First-principles data

At the PBE0-D3(BJ)//ωB97X-D3(BJ) level, the gas-phase dissociative ionization e⁻ + NbO(OH)3 → NbO(OH)2 + OH⁺ + 2 e⁻ (remark: not checked against measurements) shows a thermochemical reaction threshold ΔE(0 K) of 17.96 eV.
At the CCSD(T)//ωB97X-D3(BJ) level, H-atom loss on electron ionization of gaseous CH2FCH2F (products: CH2FCHF⁺ + H + 2 e⁻) (parent molecule: 1,2-difluoroethane) shows a thermochemical reaction threshold ΔE(0 K) of 12.75 eV.
According to PBE0-D3(BJ)//ωB97X-D3(BJ), e + AlF3(THF) → AlF2(THF) + F⁻ (dissociative attachment, gas phase) (thf: tetrahydrofuran) (remark: not checked against measurements) has a thermochemical reaction threshold ΔE(0 K) of 3.69 eV.
At the PBE0-D3(BJ)//ωB97X-D3(BJ) level, electron-attachment-induced dissociation of gaseous RuI into I⁻ and a neutral ruthenium atom (remark: not checked against measurements; an atom's spin-orbit lowering may be too small) shows a thermochemical reaction threshold ΔE(0 K) of -0.39 eV.
At the CCSD(T)//ωB97X-D3(BJ) level, the gas-phase dissociative ionization e⁻ + Hdmap → (CH3)2NCH2CHCH3⁺ (rearranged) + OH + 2 e⁻ (parent molecule: 1-dimethylamino-2-propanol) shows a thermochemical reaction threshold ΔE(0 K) of 8.92 eV.
According to ωB97M-V//ωB97X-D3(BJ), the electron-induced heterolytic cleavage TeCl(NCO) → Te(NCO)⁺ + Cl⁻ in the gas phase (remark: not checked against measurements) has a thermochemical reaction threshold ΔE(0 K) of 7.69 eV.
At the r²SCAN-D4//ωB97X-D3(BJ) level, the DEA reaction of an isolated Co(NO) molecule yielding Co⁻ and neutral NO (remark: not checked against measurements; the double hybrid and the other functionals disagree; a ground state's spin is unsure; lacks the spin-orbit correction) shows a thermochemical reaction threshold ΔE(0 K) of 0.89 eV.
According to r²SCAN-D4//ωB97X-D3(BJ), the W(CO)4⁻ + PF3 channel of dissociative attachment to W(CO)4(PF3) in the gas phase (remark: not checked against measurements) has a thermochemical reaction threshold ΔE(0 K) of -0.33 eV.
At the CCSD(T)//ωB97X-D3(BJ) level, the Rh(CO)⁻ + NH3 channel of dissociative attachment to Rh(CO)(NH3) in the gas phase (remark: not checked against measurements) shows a thermochemical reaction threshold ΔE(0 K) of -0.03 eV.
At the ωB97M-V//ωB97X-D3(BJ) level, gas-phase negative ion formation via e⁻ + AsOBr → AsO + Br⁻ (remark: not checked against measurements) shows a thermochemical reaction threshold ΔE(0 K) of -0.47 eV.
At the ωB97M-V//ωB97X-D3(BJ) level, the gas-phase dissociative electron attachment e⁻ + ZnMe(NHtBu) → Zn(NHtBu)⁻ + CH3 (remark: not checked against measurements) shows a thermochemical reaction threshold ΔE(0 K) of 1.99 eV.
According to B2GP-PLYP-D3(BJ)//ωB97X-D3(BJ), the gas-phase dissociative ionization e⁻ + OsOCl2 → OsOCl + Cl⁺ + 2 e⁻ (remark: not checked against measurements; includes a large, rough spin-orbit shift) has a thermochemical reaction threshold ΔE(0 K) of 16.68 eV.
At the B2GP-PLYP-D3(BJ)//ωB97X-D3(BJ) level, the gas-phase dissociative ionization e⁻ + SnH3(OSiMe3) → SnH2(OSiMe3)⁺ (rearranged) + H + 2 e⁻ (remark: not checked against measurements) shows a thermochemical reaction threshold ΔE(0 K) of 9.41 eV.
According to B2GP-PLYP-D3(BJ)//ωB97X-D3(BJ), the gas-phase dissociative electron attachment e⁻ + SiMe3(NEt2) → SiMe3 + NEt2⁻ (remark: not checked against measurements) has a thermochemical reaction threshold ΔE(0 K) of 3.35 eV.
At the ωB97M-V//ωB97X-D3(BJ) level, the gas-phase ion-pair formation e⁻ + SiF2(NH2) → SiF(NH2)⁺ + F⁻ + e⁻ (remark: not checked against measurements) shows a thermochemical reaction threshold ΔE(0 K) of 10.38 eV.
At the ωB97M-V//ωB97X-D3(BJ) level, the gas-phase dissociative ionization e⁻ + C2HF5 → CF3CHF⁺ + F + 2 e⁻ (parent molecule: pentafluoroethane) shows a thermochemical reaction threshold ΔE(0 K) of 14.59 eV.
At the PBE0-D3(BJ)//ωB97X-D3(BJ) level, the gas-phase ion-pair formation e⁻ + GaMe2(OH) → GaMe2⁺ + OH⁻ + e⁻ (remark: not checked against measurements) shows a thermochemical reaction threshold ΔE(0 K) of 8.84 eV.
According to PBE0-D3(BJ)//ωB97X-D3(BJ), the gas-phase dissociative ionization e⁻ + AlMe2(NH3) → AlMe2 + NH3⁺ + 2 e⁻ (remark: not checked against measurements) has a thermochemical reaction threshold ΔE(0 K) of 10.87 eV.
At the PBE0-D3(BJ)//ωB97X-D3(BJ) level, the gas-phase dissociative electron attachment e⁻ + SbOCl3 → SbOCl2⁻ + Cl (remark: not checked against measurements) shows a thermochemical reaction threshold ΔE(0 K) of -1.36 eV.
At the CCSD(T)//ωB97X-D3(BJ) level, the gas-phase dissociative electron attachment e⁻ + InMe(OMe)2 → InMe(OMe) + OCH3⁻ (remark: not checked against measurements) shows a thermochemical reaction threshold ΔE(0 K) of 1.65 eV.
At the B2GP-PLYP-D3(BJ)//ωB97X-D3(BJ) level, the gas-phase DEA reaction V(O)H3 + e⁻ → VH3⁻ + O (remark: not checked against measurements) shows a thermochemical reaction threshold ΔE(0 K) of 5.40 eV.
According to CCSD(T)//ωB97X-D3(BJ), the gas-phase dissociative ionization e⁻ + Si(O)MeCl → SiMeCl⁺ + O + 2 e⁻ (remark: not checked against measurements) has a thermochemical reaction threshold ΔE(0 K) of 14.74 eV.
At the PBE0-D3(BJ)//ωB97X-D3(BJ) level, electron ionization of gaseous Ir(OH)2 with neutral loss of Ir(OH) to leave OH⁺ and 2 free electrons (remark: not checked against measurements; a ground state's spin is unsure) shows a thermochemical reaction threshold ΔE(0 K) of 16.89 eV.
At the ωB97M-V//ωB97X-D3(BJ) level, the FeCl⁻ + CO channel of dissociative attachment to FeCl(CO) in the gas phase (remark: not checked against measurements) shows a thermochemical reaction threshold ΔE(0 K) of -0.21 eV.